Relaxed structures from a DFT study of a Si dangling bond (backed by three Si) near the interface of Al2O3 on Si(001)

They can include metastable forms and reference structures, such as a clean host or a free molecule. Learned potentials proposed many of the starting structures, and made any amorphous part.

A reaction's end (Al54H4O93Si104), relaxed in r2SCAN:
255
Lattice="10.8885 0 0 0 10.8885 0 0.0498 0.3116 31.9149" pbc="T T T"
O 4.043 7.055 0.1
Si 7.843 8.674 0.28
Si 6.085 10.35 0.45
Si 0.295 5.324 0.52
Si 5.163 5.924 0.544
Si 8.349 2.563 0.558
Si 10.649 0.397 0.724
Si 2.586 3.194 0.679
Si 3.066 8.214 0.729
Si 6.853 1.298 1.829
Si 9.562 4.194 1.814
Si 6.864 7.074 1.759
Si 9.385 9.63 1.823
Si 1.43 1.547 1.923
Si 1.403 6.959 1.854
Si 4.127 4.342 1.976
Si 4.338 9.69 1.957
Si 5.525 2.827 3.137
Si 8.193 5.63 3.104
Si 10.89 8.339 3.146
Si 2.848 0.151 3.199
Si 8.215 0.124 3.328
Si 0.01 2.876 3.276
Si 2.733 5.645 3.326
Si 5.552 8.264 3.331
Si 6.867 4.234 4.504
Si 9.556 6.957 4.537
Si 1.41 9.683 4.52
Si 4.155 1.533 4.578
Si 9.563 1.516 4.646
Si 1.38 4.243 4.632
Si 4.122 6.977 4.662
Si 6.873 9.643 4.681
Si 0.072 0.143 5.935
Si 5.502 5.567 5.927
Si 5.489 0.158 5.971
Si 2.771 2.87 5.95
Si 8.196 2.907 5.95
Si 0.018 5.618 5.954
Si 2.742 8.346 5.957
Si 8.241 8.286 5.989
Si 1.413 1.501 7.32
Si 6.853 1.529 7.327
Si 4.137 4.231 7.301
Si 9.558 4.251 7.325
Si 6.851 6.926 7.323
Si 1.397 6.974 7.321
Si 4.109 9.688 7.328
Si 9.607 9.677 7.312
Si 2.756 0.144 8.699
Si 8.237 0.153 8.667
Si 0.034 2.867 8.671
Si 5.48 2.888 8.679
Si 2.78 5.597 8.659
Si 8.21 5.594 8.704
Si 0.054 8.334 8.692
Si 5.483 8.309 8.67
Si 4.124 1.516 10.024
Si 1.406 4.236 10.014
Si 9.569 6.989 10.039
Si 6.868 9.673 10.021
Si 9.572 1.508 10.073
Si 6.849 4.23 10.057
Si 4.136 6.942 10.053
Si 1.396 9.678 10.082
Si 5.524 0.18 11.354
Si 2.746 2.853 11.375
Si 8.179 2.858 11.431
Si 0.047 5.618 11.359
Si 5.535 5.612 11.432
Si 2.762 8.294 11.411
Si 8.211 8.326 11.426
Si 0.029 0.142 11.465
Si 4.161 4.179 12.689
Si 9.542 4.293 12.702
Si 4.185 9.688 12.665
Si 1.405 1.522 12.8
Si 6.833 1.483 12.832
Si 1.382 6.934 12.778
Si 6.904 6.968 12.846
Si 9.521 9.683 12.847
Si 2.821 5.521 14.008
Si 10.844 2.944 14.055
Si 5.527 8.421 14.099
Si 2.855 10.991 14.055
Si 5.45 2.862 14.163
Si 8.273 5.573 14.225
Si 10.876 8.276 14.166
Si 8.151 0.148 14.276
Si 4.148 6.973 15.263
Si 1.441 4.193 15.368
Si 1.437 9.674 15.368
Si 9.499 1.66 15.525
Si 6.825 4.197 15.537
Si 4.1 1.472 15.557
Si 9.595 6.942 15.691
Si 6.766 9.679 15.718
Si 0.463 0.608 16.415
Si 2.161 2.285 16.572
Si 2.67 8.137 16.621
Si 5.684 5.903 16.65
Si 0.517 5.805 16.765
Si 7.951 2.73 17.046
Si 7.967 8.097 17.036
Si 5.589 0.428 17.094
O 1.572 7.016 17.178
O 6.844 6.902 17.309
O 6.961 1.383 17.518
H 0.157 0.323 17.848
H 4.887 5.361 17.769
O 3.592 8.721 17.803
O 2.197 2.355 18.24
O 0.43 5.038 18.217
O 8.506 8.75 18.412
O 8.276 3.346 18.485
O 5.191 0.374 18.739
Al 1.075 3.625 19.247
Al 1.61 0.852 19.282
O 1.499 10.027 19.291
Al 7.019 0.891 19.408
Al 3.731 8.27 19.46
O 8.781 0.612 19.61
O 2.517 4.672 19.588
O 5.432 7.617 19.613
O 0.344 2.055 19.687
O 5.442 4.689 19.841
Al 1.168 6.047 19.751
O 7.927 5.617 19.87
Al 8.643 9.641 19.94
Al 6.265 6.161 20.037
O 2.251 7.474 20.015
Al 7.62 3.781 20.148
O 10.694 7.204 20.102
O 6.581 2.291 20.333
O 6.905 10.173 20.338
Al 4.437 0.207 20.42
Al 0.857 8.779 20.359
O 2.891 1.049 20.513
Al 9.831 1.608 20.631
Al 3.916 4.423 20.575
O 0.305 4.673 20.593
Al 9.122 6.64 20.709
O 4.282 9.4 20.712
O 10.168 9.624 20.816
Al 6.023 8.715 20.98
O 8.076 8.111 21.099
O 9.07 3.141 21.171
O 4.138 3.036 21.64
O 6.113 6.61 21.798
O 5.217 0.731 21.94
O 10.617 0.93 22.046
O 3.409 5.494 22.005
Al 2.828 1.89 22.07
Al 5.853 2.497 22.076
O 6.931 4.053 22.075
Al 10.428 4.435 22.145
O 1.38 9.213 22.119
O 9.087 5.7 22.244
O 1.53 3.087 22.395
Al 10.646 10.036 22.522
Al 4.653 6.462 22.758
O 6.214 9.131 22.752
O 7.369 1.662 22.922
Al 8.206 8.441 22.899
Al 6.661 10.927 22.919
Al 8.325 3.116 22.985
Al 2.174 4.631 22.97
O 0.719 5.59 23.072
Al 7.223 5.577 23.11
O 9.997 8.306 23.19
O 2.203 0.865 23.348
O 3.985 7.965 23.272
O 8.337 10.209 23.285
Al 2.428 8.766 23.412
Al 0.43 1.81 23.51
O 10.07 3.168 23.454
Al 10.904 6.986 23.948
O 5.303 2.725 23.984
O 5.485 5.572 24.003
O 7.662 7.15 23.98
O 7.958 4.353 24.326
Al 4.993 9.163 24.293
O 10.743 10.828 24.25
O 3.001 4.109 24.414
O 5.721 10.821 24.513
O 1.465 7.836 24.574
Al 4.752 4.2 24.714
O 3.192 9.716 24.787
Al 9.136 10.481 24.855
Al 2.162 0.461 25.102
Al 5.09 1.425 25.113
O 1.053 2.059 25.3
O 10.249 6.179 25.377
Al 8.871 5.072 25.611
O 3.461 1.581 25.734
Al 7.415 7.679 25.67
O 5.727 8.287 25.665
O 8.583 9.043 25.745
Al 2.317 3.181 25.861
O 8.57 0.6 26.226
Al 2.056 8.476 26.163
O 1.421 10.255 26.432
O 4.467 4.322 26.495
O 1.856 4.941 26.496
O 7.721 6.099 26.475
O 5.892 2.025 26.583
O 9.885 4.237 26.825
O 3.484 7.431 26.767
Al 0.305 5.737 26.902
Al 3.38 5.696 27.073
Al 7.372 1.396 27.211
O 0.841 7.556 27.184
Al 5.185 8.105 27.43
Al 8.209 9.776 27.39
Al 4.707 2.85 27.687
O 7.259 8.295 27.707
Al 0.38 10.928 27.697
O 2.678 2.895 27.759
Al 9.685 3.024 28.038
O 9.953 9.756 27.998
O 7.979 2.678 28.205
Al 7.601 6.594 28.204
O 7.044 10.906 28.234
O 5.655 6.539 28.282
O 10.61 1.552 28.356
Al 10.594 8.147 28.365
O 4.671 9.434 28.366
O 9.455 6.88 28.512
O 0.546 5.226 28.671
O 4.388 1.336 28.752
Al 2.663 1.503 28.947
O 3.305 5.271 28.861
O 1.739 10.872 28.937
O 5.592 3.776 28.953
Al 1.908 4.168 28.963
Al 5.441 10.752 29.136
O 7.989 5.238 29.328
Al 4.99 5.399 29.439
Al 7.264 3.659 29.554
Al 9.845 5.427 29.631
O 9.944 3.554 29.73
O 1.634 2.635 29.935
O 0.443 8.493 29.95
Al 10.822 2.07 30.246
Al 1.35 9.951 30.411
H 0.248 7.734 30.572
O 5.64 10.956 30.841
O 0.345 0.384 31.043
O 5.552 5.532 31.039
O 7.539 3.142 31.148
O 10.506 6.203 31.08
O 2.562 9.463 31.444
H 3.46 2.908 31.504
O 9.778 1.969 31.883
O 1.528 4.566 31.9

A reaction's end (Al54H4O93Si104), relaxed in r2SCAN:
255
Lattice="10.8885 0 0 0 10.8885 0 0.0498 0.3116 31.9149" pbc="T T T"
O 1.455 4.249 0.033
O 4.056 7.096 0.092
Si 7.848 8.684 0.425
Si 8.374 2.578 0.538
Si 0.24 5.301 0.523
Si 5.143 5.937 0.536
Si 10.688 0.418 0.692
Si 2.565 3.198 0.701
Si 3.053 8.25 0.686
Si 6.118 10.336 0.698
Si 1.382 6.977 1.796
Si 6.841 7.035 1.801
Si 6.886 1.364 1.868
Si 9.559 4.174 1.867
Si 9.446 9.674 1.854
Si 1.422 1.557 1.952
Si 4.113 4.359 1.975
Si 4.285 9.666 2.016
Si 8.192 5.613 3.14
Si 2.831 0.171 3.237
Si 5.51 2.857 3.158
Si 0.023 8.337 3.154
Si 10.89 2.865 3.318
Si 2.711 5.675 3.303
Si 8.232 0.137 3.351
Si 5.552 8.256 3.367
Si 6.86 4.237 4.538
Si 9.56 6.965 4.546
Si 1.408 9.68 4.546
Si 4.156 1.546 4.598
Si 1.381 4.261 4.632
Si 9.566 1.516 4.692
Si 4.102 6.97 4.677
Si 6.879 9.651 4.694
Si 5.49 5.57 5.948
Si 0.072 0.136 5.965
Si 5.491 0.165 5.984
Si 2.767 2.887 5.96
Si 8.191 2.909 5.979
Si 0.018 5.624 5.965
Si 2.741 8.348 5.979
Si 8.246 8.29 6.001
Si 1.414 1.509 7.33
Si 6.849 1.53 7.348
Si 4.132 4.234 7.321
Si 9.559 4.259 7.339
Si 6.848 6.932 7.331
Si 1.393 6.975 7.338
Si 4.111 9.693 7.339
Si 9.605 9.674 7.336
Si 2.756 0.15 8.708
Si 8.235 0.153 8.684
Si 0.032 2.871 8.682
Si 5.476 2.889 8.695
Si 2.775 5.6 8.676
Si 8.207 5.599 8.713
Si 0.052 8.332 8.71
Si 5.483 8.313 8.681
Si 4.121 1.517 10.037
Si 1.403 4.238 10.027
Si 6.866 9.674 10.034
Si 9.572 1.511 10.083
Si 6.848 4.233 10.065
Si 4.135 6.946 10.062
Si 9.565 6.989 10.053
Si 1.395 9.682 10.091
Si 5.522 0.181 11.364
Si 2.743 2.854 11.384
Si 8.177 2.86 11.438
Si 0.043 5.618 11.369
Si 5.534 5.615 11.439
Si 2.761 8.297 11.418
Si 8.209 8.326 11.437
Si 0.028 0.144 11.473
Si 4.16 4.18 12.693
Si 9.539 4.293 12.709
Si 4.182 9.689 12.673
Si 1.403 1.523 12.808
Si 6.831 1.485 12.838
Si 1.38 6.936 12.782
Si 6.902 6.968 12.853
Si 9.52 9.684 12.853
Si 2.82 5.521 14.009
Si 10.841 2.943 14.059
Si 5.526 8.422 14.103
Si 2.852 10.992 14.06
Si 5.447 2.862 14.166
Si 8.27 5.572 14.23
Si 10.874 8.276 14.17
Si 8.149 0.148 14.28
Si 4.146 6.973 15.263
Si 1.441 4.192 15.367
Si 1.433 9.675 15.372
Si 9.496 1.659 15.526
Si 6.823 4.195 15.539
Si 4.098 1.471 15.56
Si 9.595 6.94 15.69
Si 6.764 9.679 15.721
Si 0.459 0.607 16.418
Si 2.159 2.284 16.572
Si 5.681 5.903 16.649
Si 2.669 8.138 16.62
Si 0.517 5.804 16.762
Si 7.949 2.728 17.045
Si 7.968 8.095 17.033
Si 5.587 0.426 17.095
O 1.571 7.017 17.172
O 6.845 6.9 17.302
O 6.96 1.381 17.513
H 0.15 0.322 17.849
H 4.884 5.362 17.767
O 3.596 8.722 17.797
O 2.198 2.353 18.238
O 0.433 5.033 18.209
O 8.514 8.748 18.404
O 8.279 3.345 18.479
O 5.189 0.371 18.736
Al 1.072 3.622 19.246
Al 1.616 0.849 19.282
O 1.509 10.023 19.28
Al 7.022 0.885 19.406
Al 3.737 8.268 19.454
O 8.783 0.609 19.602
O 2.515 4.667 19.586
O 5.438 7.618 19.596
O 0.348 2.049 19.687
Al 1.171 6.044 19.746
O 5.439 4.689 19.828
O 7.929 5.616 19.858
Al 8.649 9.637 19.934
Al 6.267 6.159 20.022
O 2.257 7.47 20.004
Al 7.622 3.778 20.145
O 10.699 7.203 20.091
O 6.581 2.288 20.323
O 6.908 10.166 20.323
Al 4.441 0.202 20.421
Al 0.865 8.776 20.351
O 2.897 1.047 20.509
Al 9.832 1.602 20.628
Al 3.917 4.421 20.57
O 0.296 4.673 20.579
Al 9.127 6.635 20.699
O 4.288 9.395 20.708
O 10.178 9.627 20.802
Al 6.03 8.707 20.974
O 8.085 8.109 21.087
O 9.071 3.134 21.161
O 4.143 3.032 21.633
O 6.114 6.616 21.779
O 5.226 0.726 21.936
O 10.611 0.929 22.049
O 3.415 5.49 21.999
Al 2.826 1.898 22.061
Al 5.856 2.493 22.07
O 6.932 4.052 22.058
Al 10.438 4.438 22.14
O 1.388 9.206 22.107
O 9.09 5.692 22.23
O 1.536 3.105 22.381
Al 10.656 10.03 22.513
Al 4.66 6.461 22.746
O 6.225 9.134 22.743
O 7.372 1.665 22.914
Al 8.216 8.442 22.889
Al 6.674 10.927 22.917
Al 8.332 3.115 22.971
Al 2.181 4.639 22.973
O 0.727 5.599 23.055
Al 7.229 5.572 23.095
O 10.004 8.298 23.176
O 2.183 0.886 23.332
O 3.989 7.957 23.257
O 8.361 10.214 23.257
O 10.077 3.173 23.442
Al 2.432 8.757 23.406
Al 0.44 1.819 23.499
Al 10.908 6.983 23.945
O 5.297 2.721 23.983
O 5.493 5.565 23.983
O 7.665 7.142 23.955
O 10.777 10.798 24.247
O 7.957 4.343 24.31
Al 4.986 9.17 24.271
O 2.997 4.125 24.431
O 5.737 10.82 24.51
O 1.47 7.83 24.572
Al 4.759 4.202 24.709
O 3.203 9.745 24.725
Al 9.158 10.472 24.835
Al 2.129 0.428 25.084
Al 5.062 1.41 25.097
O 1.036 2.054 25.293
O 10.257 6.151 25.357
Al 8.875 5.057 25.595
Al 7.41 7.67 25.641
O 5.719 8.274 25.633
O 3.434 1.558 25.704
O 8.569 9.035 25.698
Al 2.318 3.147 25.851
O 8.569 0.602 26.178
Al 2.007 8.432 26.193
O 7.724 6.093 26.448
O 1.437 10.211 26.442
O 4.506 4.34 26.488
O 5.852 1.986 26.591
O 1.851 4.888 26.564
O 3.476 7.417 26.743
O 9.877 4.217 26.812
Al 0.283 5.738 26.916
Al 3.393 5.689 27.063
Al 7.369 1.376 27.157
O 0.81 7.511 27.18
Al 5.183 8.085 27.389
Al 8.243 9.743 27.354
Al 4.728 2.878 27.693
O 7.248 8.291 27.676
O 2.768 2.882 27.751
Al 0.417 10.856 27.753
Al 9.683 2.975 27.999
O 9.943 9.718 27.962
O 7.966 2.649 28.164
Al 7.622 6.593 28.177
O 7.047 10.885 28.19
O 10.619 1.514 28.341
O 5.658 6.543 28.265
O 4.651 9.424 28.311
O 9.446 6.881 28.518
Al 10.654 8.126 28.486
O 0.517 5.223 28.683
O 3.325 5.276 28.848
O 4.438 1.352 28.861
Al 1.91 4.199 28.882
O 1.81 10.942 28.934
Al 2.694 1.549 28.976
O 5.61 3.778 28.961
Al 5.429 10.752 29.004
O 7.965 5.226 29.295
Al 5.01 5.404 29.428
Al 7.296 3.638 29.528
Al 9.816 5.411 29.62
O 9.899 3.512 29.686
O 1.635 2.699 29.896
O 0.601 8.574 29.874
Al 10.842 2.071 30.2
Al 1.414 9.941 30.38
H 6.768 10.071 30.684
O 5.977 10.682 30.772
O 0.409 0.424 31.037
O 5.545 5.551 31.039
O 7.532 3.123 31.14
O 10.304 6.019 31.16
H 3.425 2.88 31.531
O 2.683 9.623 31.456
O 9.788 1.976 31.877

A reaction's end (Al54H4O93Si104), relaxed in r2SCAN:
255
Lattice="10.8885 0 0 0 10.8885 0 0.0498 0.3116 31.9149" pbc="T T T"
O 4.043 7.074 0.084
Si 7.849 8.673 0.283
Si 6.097 10.352 0.446
Si 8.354 2.552 0.543
Si 5.157 5.939 0.533
Si 0.331 5.334 0.588
Si 10.656 0.384 0.703
Si 2.59 3.199 0.673
Si 3.08 8.252 0.699
Si 6.858 1.304 1.829
Si 9.549 4.201 1.8
Si 6.858 7.083 1.758
Si 9.387 9.636 1.822
Si 1.431 1.546 1.905
Si 1.427 7.002 1.858
Si 4.126 4.355 1.968
Si 4.349 9.701 1.958
Si 5.527 2.838 3.13
Si 8.19 5.642 3.1
Si 2.853 0.162 3.192
Si 10.889 8.354 3.15
Si 8.22 0.13 3.326
Si 0.018 2.885 3.259
Si 2.739 5.658 3.324
Si 5.556 8.274 3.334
Si 6.869 4.241 4.5
Si 9.558 6.964 4.535
Si 1.416 9.696 4.518
Si 4.158 1.543 4.573
Si 9.567 1.529 4.636
Si 1.382 4.255 4.623
Si 4.126 6.988 4.663
Si 6.877 9.653 4.682
Si 0.076 0.157 5.929
Si 2.773 2.881 5.944
Si 8.2 2.915 5.946
Si 5.506 5.576 5.925
Si 5.491 0.167 5.969
Si 0.02 5.625 5.951
Si 8.245 8.294 5.988
Si 2.744 8.356 5.957
Si 1.417 1.512 7.316
Si 6.856 1.537 7.324
Si 4.14 4.24 7.298
Si 9.56 4.259 7.323
Si 6.854 6.934 7.321
Si 1.399 6.982 7.318
Si 4.112 9.697 7.326
Si 9.611 9.688 7.308
Si 2.759 0.153 8.696
Si 8.239 0.16 8.664
Si 0.036 2.875 8.669
Si 5.483 2.895 8.676
Si 2.782 5.605 8.657
Si 8.213 5.602 8.702
Si 0.057 8.343 8.689
Si 5.486 8.317 8.668
Si 4.127 1.523 10.022
Si 1.409 4.244 10.012
Si 9.572 6.997 10.037
Si 6.871 9.681 10.019
Si 9.575 1.515 10.07
Si 6.851 4.237 10.054
Si 4.139 6.95 10.051
Si 1.399 9.685 10.08
Si 5.527 0.186 11.352
Si 2.749 2.86 11.373
Si 8.181 2.864 11.429
Si 0.049 5.625 11.356
Si 5.537 5.619 11.43
Si 2.764 8.301 11.409
Si 8.213 8.332 11.425
Si 0.032 0.148 11.463
Si 4.164 4.186 12.688
Si 9.544 4.3 12.699
Si 4.187 9.694 12.664
Si 1.407 1.529 12.798
Si 6.835 1.49 12.83
Si 1.384 6.941 12.776
Si 6.906 6.974 12.844
Si 9.524 9.689 12.845
Si 2.823 5.526 14.006
Si 10.845 2.949 14.053
Si 5.53 8.426 14.098
Si 2.857 10.997 14.054
Si 5.452 2.868 14.163
Si 8.275 5.578 14.224
Si 10.879 8.281 14.164
Si 8.152 0.153 14.274
Si 4.151 6.978 15.262
Si 1.444 4.197 15.366
Si 1.44 9.678 15.367
Si 9.5 1.665 15.522
Si 6.829 4.201 15.537
Si 4.102 1.477 15.558
Si 9.598 6.947 15.688
Si 6.768 9.685 15.718
Si 0.464 0.611 16.413
Si 2.161 2.289 16.571
Si 5.686 5.907 16.65
Si 2.673 8.141 16.62
Si 0.519 5.808 16.763
Si 7.954 2.732 17.047
Si 7.97 8.101 17.035
Si 5.59 0.432 17.094
O 1.573 7.02 17.172
O 6.846 6.908 17.305
O 6.963 1.386 17.517
H 0.156 0.325 17.845
H 4.89 5.364 17.769
O 3.593 8.721 17.805
O 2.194 2.357 18.239
O 0.432 5.041 18.214
O 8.51 8.752 18.409
O 8.28 3.346 18.485
O 5.192 0.376 18.738
Al 1.069 3.626 19.248
Al 1.61 0.852 19.283
O 1.496 10.027 19.291
Al 7.021 0.889 19.41
Al 3.732 8.267 19.462
O 8.782 0.611 19.61
O 2.511 4.67 19.595
O 5.433 7.614 19.616
O 0.343 2.054 19.688
O 5.435 4.689 19.839
Al 1.166 6.047 19.754
O 7.926 5.614 19.872
Al 8.644 9.639 19.941
Al 6.264 6.156 20.043
O 2.251 7.473 20.014
O 10.693 7.204 20.104
Al 7.625 3.777 20.151
O 6.582 2.29 20.332
O 6.905 10.17 20.334
Al 4.437 0.207 20.421
Al 0.857 8.779 20.362
O 2.891 1.048 20.512
Al 9.832 1.604 20.633
Al 3.913 4.422 20.578
O 0.293 4.674 20.588
Al 9.123 6.635 20.713
O 4.282 9.4 20.711
O 10.168 9.623 20.818
Al 6.024 8.714 20.981
O 8.076 8.108 21.099
O 9.071 3.136 21.173
O 4.137 3.032 21.64
O 6.113 6.605 21.802
O 5.221 0.728 21.938
O 10.616 0.927 22.049
O 3.41 5.492 22.008
Al 2.821 1.894 22.068
Al 5.852 2.495 22.077
O 6.931 4.05 22.076
Al 10.431 4.43 22.147
O 1.38 9.208 22.122
O 9.087 5.694 22.246
O 1.526 3.095 22.389
Al 10.644 10.032 22.526
Al 4.655 6.458 22.763
O 6.215 9.129 22.752
O 7.369 1.66 22.923
Al 8.205 8.439 22.902
Al 6.664 10.924 22.921
Al 8.326 3.113 22.988
Al 2.174 4.632 22.974
O 0.719 5.592 23.069
Al 7.224 5.572 23.114
O 9.996 8.301 23.192
O 2.194 0.874 23.347
O 3.985 7.959 23.274
O 8.342 10.208 23.281
Al 2.427 8.76 23.417
Al 0.429 1.806 23.514
O 10.071 3.166 23.457
O 5.298 2.722 23.984
O 5.485 5.566 24.007
Al 10.902 6.981 23.951
O 7.661 7.146 23.981
O 7.958 4.346 24.329
Al 4.988 9.163 24.294
O 10.747 10.82 24.252
O 2.994 4.111 24.422
O 5.726 10.818 24.515
O 1.464 7.83 24.581
Al 4.748 4.194 24.717
O 3.195 9.726 24.77
Al 9.136 10.483 24.857
Al 2.154 0.45 25.101
Al 5.084 1.418 25.11
O 1.046 2.054 25.303
O 10.253 6.163 25.376
Al 8.872 5.064 25.614
O 3.455 1.574 25.728
Al 7.41 7.676 25.67
O 5.72 8.28 25.665
O 8.566 9.047 25.739
Al 2.315 3.167 25.863
O 8.58 0.613 26.218
Al 2.033 8.459 26.183
O 1.423 10.239 26.434
O 4.463 4.312 26.498
O 1.848 4.921 26.523
O 7.721 6.092 26.473
O 5.885 2.014 26.583
O 9.875 4.237 26.848
O 3.476 7.422 26.768
Al 0.301 5.748 26.914
Al 3.379 5.687 27.075
Al 7.366 1.378 27.201
O 0.826 7.542 27.197
Al 5.18 8.095 27.429
Al 8.221 9.754 27.399
Al 4.699 2.833 27.689
O 7.257 8.281 27.706
Al 0.385 10.891 27.719
O 2.682 2.871 27.761
Al 9.678 2.991 28.028
O 9.948 9.729 27.998
O 7.97 2.659 28.204
Al 7.6 6.585 28.2
O 7.046 10.889 28.226
O 5.652 6.526 28.278
O 10.605 1.53 28.36
O 4.674 9.419 28.373
O 9.458 6.864 28.52
Al 10.629 8.137 28.452
O 0.548 5.222 28.689
O 4.391 1.323 28.759
Al 1.91 4.149 28.935
O 3.304 5.258 28.861
O 1.737 10.861 28.947
Al 2.663 1.477 28.962
O 5.583 3.765 28.955
Al 5.444 10.739 29.134
O 7.982 5.221 29.326
Al 4.986 5.39 29.436
Al 7.254 3.639 29.545
Al 9.828 5.389 29.574
O 9.942 3.541 29.725
O 1.632 2.632 29.934
O 0.456 8.427 29.993
Al 10.828 2.041 30.23
Al 1.312 9.866 30.398
H 10.883 7.179 30.759
O 5.66 10.956 30.838
O 0.338 0.362 31.033
O 5.55 5.537 31.036
O 7.535 3.132 31.141
O 10.524 6.248 31.075
O 2.587 9.537 31.448
H 3.46 2.938 31.484
O 9.781 1.964 31.877
O 1.52 4.583 31.911
